Computed values

With LAK, we obtain for CuS2 (Pa-3) (r2SCAN structure) a mean Fermi velocity of 4.95 ×10⁵ m/s.